According to r²SCAN+rVV10, the etch step (*O)3SiH + HF(g) → (*O)2SiHF + *OH (HF breaking the Si-O back bond) on (101) surface of α-cristobalite SiO$_2$ with a single-silanol density of 4.9 nm⁻² (1.63 nm² supercell) (remark: this method missed its lab check on barriers) has an activation energy from the adsorbed state of 1.46 eV, a transition state energy E$_{TS}$ referenced to the free reactants of 0.78 eV and a back-reaction barrier of 0.80 eV.